Computed values

Task: estimate the MACE-MPA-0 (machine-learned potential) result for yttrium niobate in P21/c (+1.2% biaxial strain in the (001) plane).
Answer: energy relative to the unstrained cell 3.251 meV/atom and mean in-plane stress, positive in tension 3.150 GPa

Q: What does PBE give for gray antimony (Sb) (+1.5% uniaxial strain along [11-20], other dimensions held)?
A: The energy relative to the unstrained cell is 1.919 meV/atom and the uniaxial stress, positive in tension is 1.277 GPa.

Task: estimate the BLYP result for Li3N in P6/mmm (+0.5% uniaxial strain along [0001]).
Answer: energy relative to the unstrained cell 0.114 meV/atom and uniaxial stress, positive in tension 0.729 GPa

Q: What does rigid-ion Morse (force field) give for ZrMg2O4 in Imma (+1% uniaxial strain along [010])?
A: The energy relative to the unstrained cell is 0.834 meV/atom and the uniaxial stress, positive in tension is 2.215 GPa.

Task: estimate the MEAM (force field) result for Co5Fe3 in Amm2 (-1.2% biaxial strain in the (001) plane).
Answer: energy relative to the unstrained cell 3.446 meV/atom and mean in-plane stress, positive in tension -4.031 GPa

Q: What does GFN1-xTB (tight binding) give for NiIr11 in P-6m2 (+1.2% uniaxial strain along [1-100])?
A: The energy relative to the unstrained cell is 1.547 meV/atom and the uniaxial stress, positive in tension is 3.085 GPa.

Q: What does PBE give for cubic strontium stannate (-2% uniaxial strain along [001])?
A: The energy relative to the unstrained cell is 4.706 meV/atom and the uniaxial stress, positive in tension is -5.367 GPa.

Task: estimate the r2SCAN+D3(BJ)-ATM result for H2CdO2 in P-3m1 (-1.5% uniaxial strain along [0001]).
Answer: energy relative to the unstrained cell 0.358 meV/atom and uniaxial stress, positive in tension -0.792 GPa

Q: What does PET-MAD-S 1.6 (machine-learned potential) give for alpha-silver orthovanadate (-1.5% biaxial strain in the (001) plane)?
A: The energy relative to the unstrained cell is 1.080 meV/atom and the mean in-plane stress, positive in tension is -0.760 GPa.

Q: What does r²SCAN give for PtPdNi2Ge4 in Pm (+2% biaxial strain in the (001) plane, other dimensions held)?
A: The energy relative to the unstrained cell is 11.64 meV/atom and the mean in-plane stress, positive in tension is 6.075 GPa.

Task: estimate the EAM (force field) result for CuPt2Fe in Pmmm (-1% uniaxial strain along [010]).
Answer: energy relative to the unstrained cell 0.365 meV/atom and uniaxial stress, positive in tension -0.881 GPa

Q: What does PET-MAD-S 1.6 (machine-learned potential) give for Ba2HfS4 in I4/mmm (-0.75% biaxial strain in the (100) plane)?
A: The energy relative to the unstrained cell is 1.396 meV/atom and the mean in-plane stress, positive in tension is -1.087 GPa.

Task: estimate the PBE result for a 2D form of ZnPbSe2 (+4.5% biaxial strain in its plane).
Answer: energy relative to the unstrained cell 30.90 meV/atom and mean in-plane stress, positive in tension 2.837 N/m

Task: estimate the PBEsol result for zirconium titanate in Pmn21 (+2% biaxial strain in the (001) plane).
Answer: energy relative to the unstrained cell 4.166 meV/atom and mean in-plane stress, positive in tension 1.855 GPa

Q: What does RPBE give for NaCuO in I4/mmm (-2.4% biaxial strain in the (001) plane)?
A: The energy relative to the unstrained cell is 6.473 meV/atom and the mean in-plane stress, positive in tension is -2.765 GPa.

Q: What does rev-vdW-DF2 give for Ge4STe3 in Pm (+2.25% biaxial strain in the (001) plane, other dimensions held)?
A: The energy relative to the unstrained cell is 8.253 meV/atom and the mean in-plane stress, positive in tension is 2.074 GPa.

Task: estimate the MACE-MPA-0+D3(BJ) (machine-learned potential) result for a 2D form of molybdenum disulfide (+1% biaxial strain in its plane).
Answer: energy relative to the unstrained cell 3.658 meV/atom and mean in-plane stress, positive in tension 1.950 N/m

Q: What does r²SCAN give for wurtzite aluminum nitride (+2.4% biaxial strain in the (0001) plane)?
A: The energy relative to the unstrained cell is 17.23 meV/atom and the mean in-plane stress, positive in tension is 10.61 GPa.

Q: What does WC give for Au2Pb in Fd-3m (+3.6% biaxial strain in the (110) plane, other dimensions held)?
A: The energy relative to the unstrained cell is 34.50 meV/atom and the mean in-plane stress, positive in tension is 6.573 GPa.

Q: What does MACE-MPA-0 (machine-learned potential) give for IrRu in P4/mmm (+2.25% biaxial strain in the (001) plane)?
A: The energy relative to the unstrained cell is 28.59 meV/atom and the mean in-plane stress, positive in tension is 13.60 GPa.

Task: estimate the MACE-MPA-0 (machine-learned potential) result for Sn2Cu5Ag in Pm (+3% biaxial strain in the (100) plane, other dimensions held).
Answer: energy relative to the unstrained cell 16.38 meV/atom and mean in-plane stress, positive in tension 5.211 GPa

Q: What does PET-MAD-S 1.6 (machine-learned potential) give for silica in P1 (+2% biaxial strain in the (001) plane, other dimensions held)?
A: The energy relative to the unstrained cell is 6.208 meV/atom and the mean in-plane stress, positive in tension is 2.890 GPa.

Q: What does PBE+D3(BJ) give for Sb8Te3Se9 in Pm (-1% uniaxial strain along [010])?
A: The energy relative to the unstrained cell is 0.551 meV/atom and the uniaxial stress, positive in tension is -0.626 GPa.

Task: estimate the rev-vdW-DF2 result for GeSb2SeTe3 in R3m (-1.5% uniaxial strain along [11-20]).
Answer: energy relative to the unstrained cell 1.189 meV/atom and uniaxial stress, positive in tension -0.850 GPa